Compound; Case; Functional; Remark; Result
amorphous mixed oxide of indium, gallium and zinc in the atomic proportions 3:1:1; "In atom (bonded to 5 O; 3.15 Å from the defect) at an O vacancy holding two H (charge 0; as two H on metals; the missing O was bonded to 3 In and 1 Ga; nearest metals Ga at 1.8 Å, In at 2.3 Å, In at 2.7 Å, In at 2.7 Å and In at 3.4 Å)"; DFT (r2SCAN); "not checked against measurements; a learned potential made the glass; with the core hole its sign may differ"; "initial-state contribution to the In 1s binding energy shift from the average over In atoms in the defect-free film -0.19 eV; ΔEB(In 1s, initial state) with respect to the same site in the defect-free cell -0.34 eV"
amorphous mixed oxide of indium, gallium and zinc in the atomic proportions 4:2:3; "In atom (bonded to 6 O; 2.58 Å from the defect) at an O vacancy holding two H (charge +2; as one H on metal and a hydroxyl; the missing O was bonded to 3 In and 1 Zn; nearest metals In at 2.0 Å, Zn at 2.1 Å, In at 2.3 Å, In at 2.7 Å and Ga at 3.1 Å)"; DFT (r2SCAN); "not checked against measurements; a learned potential made the glass; without the cell's charged background, about 0.2 eV higher per unit of positive charge; with the core hole its sign may differ"; "initial-state contribution to the In 1s binding energy shift from the average over In atoms in the defect-free film 0.29 eV; ΔEB(In 1s, initial state) with respect to the same site in the defect-free cell 0.62 eV"
amorphous phase of InGaZnO4 (270 K/ps quench); "In atom (bonded to 6 O; 2.68 Å from the defect) at interstitial H (charge +1; as a hydroxyl; nearest metals In at 2.6 Å, In at 2.7 Å, In at 2.8 Å, Ga at 2.8 Å and Zn at 2.9 Å)"; DFT (r2SCAN); "not checked against measurements; a learned potential made the glass; includes a lasting rearrangement of the glass; without the cell's charged background, about 0.2 eV higher per unit of positive charge; with the core hole its sign may differ"; "initial-state contribution to the In 1s binding energy shift from the average over In atoms in the defect-free film 0.13 eV; ΔEB(In 1s, initial state) with respect to the same site in the defect-free cell 0.21 eV"
amorphous mixed oxide of indium, gallium and zinc in the atomic proportions 1:1:4; "In atom (bonded to 5 O; 3.60 Å from the defect) at an O vacancy holding one H (charge +1; as H on metal; the missing O was bonded to 1 Ga and 3 Zn; nearest metals Ga at 1.7 Å, Zn at 1.9 Å, Zn at 2.5 Å, Zn at 2.6 Å and Zn at 3.2 Å)"; DFT (r2SCAN); "not checked against measurements; a learned potential made the glass; includes a lasting rearrangement of the glass; without the cell's charged background, about 0.2 eV higher per unit of positive charge; with the core hole its sign may differ"; "initial-state contribution to the In 1s binding energy shift from the average over In atoms in the defect-free film 0.19 eV; ΔEB(In 1s, initial state) with respect to the same site in the defect-free cell 0.20 eV"
amorphous In-Ga-Zn oxide (In:Ga:Zn = 3:1:2); "In atom (neighbours O at 2.04, 2.05, 2.14 and 2.18 Å; nearest metal Ga at 3.06 Å; 3.31 Å from the defect) at an O vacancy (charge +2; the missing O was bonded to 2 In and 1 Ga; nearest metals Ga at 2.4 Å, In at 2.6 Å, Ga at 3.2 Å, In at 3.3 Å and Zn at 3.4 Å)"; DFT (r2SCAN); "not checked against measurements; a learned potential made the glass; without the cell's charged background, about 0.2 eV higher per unit of positive charge; with the core hole its sign may differ"; "initial-state contribution to the In 1s binding energy shift from the average over In atoms in the defect-free film 0.56 eV; ΔEB(In 1s, initial state) with respect to the same site in the defect-free cell 0.41 eV"
a-InZnO (In:Zn = 1:1); "In atom (bonded to 6 O; to 5 O without the defect; 2.55 Å from the defect) at interstitial H (charge -1; as a hydroxyl; nearest metals Zn at 2.2 Å, Zn at 2.4 Å, In at 2.6 Å, In at 2.6 Å and In at 2.7 Å)"; DFT (r2SCAN); "not checked against measurements; a learned potential made the glass; metals trap two of the electrons, and in HSE06 such forms are almost never as stable as charge +1; includes a lasting rearrangement of the glass; without the cell's charged background, about 0.2 eV higher per unit of positive charge; with the core hole its sign may differ"; "initial-state contribution to the In 1s binding energy shift from the average over In atoms in the defect-free film -0.67 eV; ΔEB(In 1s, initial state) with respect to the same site in the defect-free cell -0.43 eV"
amorphous In-Ga-Zn oxide (In:Ga:Zn = 5:1:3); "In atom (with a share of the trapped electrons; neighbours O at 2.09, 2.12 and 2.24 Å; nearest metal In at 2.98 Å; 1.62 Å from the defect) at an O vacancy (charge 0; the missing O was bonded to 2 In, 1 Ga and 1 Zn; nearest metals In at 1.6 Å, In at 2.0 Å, Zn at 2.5 Å, Ga at 2.8 Å and Zn at 3.6 Å)"; DFT (r2SCAN); "not checked against measurements; a learned potential made the glass; with the core hole its sign may differ"; "initial-state contribution to the In 1s binding energy shift from the average over In atoms in the defect-free film 0.14 eV; ΔEB(In 1s, initial state) with respect to the same site in the defect-free cell 0.28 eV"
amorphous mixed oxide of indium, gallium and zinc in the atomic proportions 2:1:1; "In atom (bonded to 5 O; to 6 O without the defect; 2.42 Å from the defect) at an O vacancy (charge +2; the missing O was bonded to 3 In and 1 Zn; nearest metals In at 2.2 Å, In at 2.2 Å, In at 2.4 Å, Zn at 2.9 Å and In at 3.6 Å)"; DFT (r2SCAN); "not checked against measurements; a learned potential made the glass; includes a lasting rearrangement of the glass; without the cell's charged background, about 0.2 eV higher per unit of positive charge; with the core hole its sign may differ"; "initial-state contribution to the In 1s binding energy shift from the average over In atoms in the defect-free film 0.59 eV; ΔEB(In 1s, initial state) with respect to the same site in the defect-free cell 0.45 eV"
a-InZnO (In:Zn = 2:1); "In atom (with a share of the trapped electrons; neighbours O at 2.20, 2.21, 2.27, 2.30 and 2.32 Å; nearest metal Zn at 2.91 Å; 2.67 Å from the defect) at interstitial H (charge -1; as a hydroxyl; nearest metals Zn at 2.3 Å, Zn at 2.5 Å, In at 2.7 Å, In at 2.9 Å and In at 2.9 Å)"; DFT (r2SCAN); "not checked against measurements; a learned potential made the glass; it may ionize in a larger cell; metals trap two of the electrons, and in HSE06 such forms are almost never as stable as charge +1; includes a lasting rearrangement of the glass; without the cell's charged background, about 0.2 eV higher per unit of positive charge; with the core hole its sign may differ"; "initial-state contribution to the In 1s binding energy shift from the average over In atoms in the defect-free film 0.12 eV; ΔEB(In 1s, initial state) with respect to the same site in the defect-free cell 0.25 eV"
amorphous mixed oxide of indium, gallium and zinc in the atomic proportions 2:2:1; "In atom (neighbours O at 2.11, 2.13, 2.14, 2.17 and 2.30 Å; nearest metal Ga at 3.04 Å), no defects, quench #8"; DFT (r2SCAN); "not checked against measurements; a learned potential made the glass"; initial-state contribution to the In 1s binding energy shift from the average over In atoms in the defect-free film 0.54 eV
a-InGaO (In:Ga = 3:1); "In atom (bonded to 6 O; 3.42 Å from the defect) at an O vacancy holding one H (charge +1; as H on metal; the missing O was bonded to 4 In; nearest metals In at 2.0 Å, In at 2.4 Å, In at 2.5 Å, In at 2.6 Å and In at 3.2 Å)"; DFT (r2SCAN); "not checked against measurements; a learned potential made the glass; without the cell's charged background, about 0.2 eV higher per unit of positive charge; with the core hole its sign may differ"; "initial-state contribution to the In 1s binding energy shift from the average over In atoms in the defect-free film -0.42 eV; ΔEB(In 1s, initial state) with respect to the same site in the defect-free cell -0.06 eV"
amorphous-phase In2O3; "In atom (neighbours O at 2.12, 2.15, 2.17, 2.17, 2.18 and 2.20 Å; nearest metal In at 3.15 Å; 2.85 Å from the defect) at interstitial H (charge +1; as a hydroxyl; nearest metals In at 2.5 Å, In at 2.6 Å, In at 2.7 Å, In at 2.7 Å and In at 2.7 Å)"; DFT (r2SCAN); "not checked against measurements; a learned potential made the glass; without the cell's charged background, about 0.2 eV higher per unit of positive charge; with the core hole its sign may differ"; "initial-state contribution to the In 1s binding energy shift from the average over In atoms in the defect-free film -0.08 eV; ΔEB(In 1s, initial state) with respect to the same site in the defect-free cell 0.29 eV"